DFT results

formula & symmetry & system & functional & result \\
\hline
IrCo3Ge6Te2 & P1 & - & r2SCAN meta-GGA & density 8.25 g/cm³; energy above competing phases 120 meV/atom; cohesive energy 4.17 eV/atom; states at Fermi level 0.12 per eV per atom \\
VCsTeO6 & Ima2 & ion: Cu, by: interstitial, directions: 1 & r2SCAN (on a learned potential's structures, which DFT didn't relax again where its forces were small, with any size correction from that potential's own relaxations) & migration barrier for interstitial Cu along the easiest path 0.22 eV \\
Na5O3H & Cmc2_1 & - & r2SCAN+rVV10 & net moment 0.00 μB/atom \\
NaCa3GeSe3 & I-43m & - & HSE06 hybrid DFT & theoretical least direct gap 2.32 eV; theoretical band gap with spin-orbit coupling 2.13 eV \\
MoO3 & Fdd2 & - & r2SCAN meta-GGA & mean surface energy of the equilibrium shape 0.13 J/m²; share of the equilibrium shape on its main form of face 50 %; flatness of the equilibrium shape 1.93 \\
AgCu2Na2KP2 & P-3m1 & neutral missing Cu atom & r2SCAN meta-GGA & change of the net moment by a vacancy 0.97 μB \\
Au3PtK2 & R-3m & - & r2SCAN meta-GGA & shear modulus 32 GPa; Young's modulus 85 GPa \\
Pt2CoMn & P2/m & - & r2SCAN meta-GGA & volume 14.1 Å³/atom \\
Ga3In3As2Se6 & P2 & - & r2SCAN+rVV10 & volume 26.8 Å³/atom \\
Sr3PdO4 & P2/m & - & HSE06 hybrid DFT & theoretical least direct gap 2.16 eV; theoretical band gap with spin-orbit coupling 1.86 eV \\
Hf12CuLi23O36 & C2 & - & derived from HSE06, and from the study of self-trapping (r2SCAN, with the carrier's self-interaction removed), with any spin-orbit correction & theoretical band gap, with any spin-orbit shift, less the depth of the self-trapped hole's level 1.76 eV \\
La3RuSbSiO2Br & P4/nmm & - & r2SCAN+rVV10 & density 6.68 g/cm³; energy above competing phases 14 meV/atom; cohesive energy 6.16 eV/atom; states at Fermi level 0.23 per eV per atom \\
Sc2Hf2GeSe8 & C2/m & - & r2SCAN meta-GGA & volume 25.5 Å³/atom \\
Pd5Ti2 & C2/c & (100)-oriented surface & r2SCAN meta-GGA & surface energy 1.74 J/m2 \\
Sc2BaSe4 & Pnma & - & r2SCAN meta-GGA & volume 26.0 Å³/atom \\
Hf7Ca2O16 & P-31m & - & r2SCAN meta-GGA & depth of the self-trapped electron's level 1.94 eV; electron self-trapping energy 0.51 eV; depth of the level of an electron self-trapped on Hf 1.94 eV \\
V2NbO6 & P4_2/mnm & (110)-oriented surface & r2SCAN meta-GGA & work function 5.24 eV \\
GaBeSiN3 & P2_1 & - & a calculation of effective masses (r2SCAN on HSE06's structure, without spin-orbit coupling) & holes' distance to the next band at their edge 0.03 eV \\
Zr25Te48 & P3 & (0001) surface, slab: large & r2SCAN meta-GGA & adsorption energy of F by r2SCAN 0.05 eV \\
Zr2TeI2 & R3m & (0001)-oriented surface & r2SCAN+rVV10 & work function 3.41 eV \\
BiGe5Se6 & P21/m & - & rev-vdW-DF2 & theoretical band gap 0.00 eV \\
TaNiGa & F-43m & temperature: 300 & Boltzmann equation in PET-MAD, on a structure that the potential relaxed and DFT didn't & share of the lattice thermal conductivity that is tunnelling between modes at 300 K by the Boltzmann equation in a learned potential 0.37 %; share of the heat-carrying phonons' scattering that is by four-phonon collisions at 300 K by the Boltzmann equation in a learned potential 3.0 %; free path beyond which half of the heat is carried at 300 K by the Boltzmann equation in a learned potential 100.5 nm; lattice thermal conductivity along a at 300 K by the Boltzmann equation in a learned potential 20.43 W/(m K); lattice thermal conductivity along b at 300 K by the Boltzmann equation in a learned potential 20.43 W/(m K); lattice thermal conductivity along c at 300 K by the Boltzmann equation in a learned potential 20.43 W/(m K) \\
pyrochlore Hf2La2O7 & - & - & r2SCAN, of the electrons alone, at long wavelengths & birefringence 0.000; refractive index 2.074 \\
Fe2CoSn & Cmcm & (001) surface & r2SCAN meta-GGA & surface energy 1.40 J/m2 \\
Nb7LaO19 & P321 & - & HSE06 hybrid DFT & theoretical band gap 3.60 eV \\
CuSbTe & Pnma & (100)-oriented surface, slab: large & r2SCAN meta-GGA & adsorption energy of F by r2SCAN 0.21 eV \\
In2Mg2Se5 & Pm & - & HSE06 hybrid DFT & theoretical least direct gap 1.45 eV \\
Mg4ON2 & Fd-3m & (100)-oriented surface & r2SCAN+rVV10 & surface energy 1.57 J/m2 \\
SnBaLi2Se4 & I-42m & (100)-oriented surface & r2SCAN meta-GGA & surface energy 0.40 J/m2 \\
Al8CO4N4 & P6_3mc & - & r2SCAN meta-GGA & density 3.34 g/cm³; energy above competing phases 150 meV/atom; cohesive energy 5.89 eV/atom; states at Fermi level 0.04 per eV per atom \\
Si2C2O3F6 & P321 & - & r2SCAN+rVV10 & volume 14.3 Å³/atom \\
Ag4PbMg7Ga4Se16 & P-4 & - & HSEsol & theoretical band gap with spin-orbit coupling 1.21 eV; density 4.74 g/cm³; energy above competing phases 47 meV/atom \\